An O atom (neighbours Ga at 1.79 Å (which has 4 O), Ga at 1.85 Å (3 O), Zn at 1.95 Å (4 O); 3.06 Å from the defect) at an O vacancy holding one H (charge 0; as H on metal; the missing O was bonded to 1 Ga and 2 Zn; nearest metals Zn at 1.8 Å, Ga at 1.9 Å, Zn at 2.0 Å, Zn at 2.7 Å and Zn at 3.3 Å) in amorphous InGaZnO4 was studied in LAK on r2SCAN geometries (remark: not checked against measurements; a learned potential made the glass; it may ionize in a larger cell; this form is never the stable one in HSE06), where its ¹⁷O isotropic hyperfine coupling constant equals -81.3 MHz, its ¹⁷O hyperfine principal value (smallest in magnitude) equals -74.0 MHz, its ¹⁷O hyperfine tensor eigenvalue of second-largest magnitude equals -74.0 MHz and its principal value of A(¹⁷O) with the largest magnitude equals -96.0 MHz.

Within HSE06 on r2SCAN geometries, an O atom (neighbours Ga at 1.83 Å (which has 4 O), Ga at 1.85 Å (3 O), Ga at 2.02 Å (5 O); 3.01 Å from the defect) at an O vacancy (charge +1; the missing O was bonded to 3 Ga; nearest metals Ga at 1.9 Å, Ga at 2.0 Å, Ga at 2.4 Å, Ga at 2.9 Å and In at 3.7 Å) in amorphous indium-gallium oxide (1:5 In:Ga) (remark: not checked against measurements; a learned potential made the glass; this form is never the stable one in HSE06) is found to have a ¹⁷O isotropic hyperfine coupling constant of -29.8 MHz, a ¹⁷O hyperfine principal value (smallest in magnitude) of -20.9 MHz, a ¹⁷O hyperfine tensor eigenvalue of second-largest magnitude of -21.3 MHz and a principal value of A(¹⁷O) with the largest magnitude of -47.3 MHz.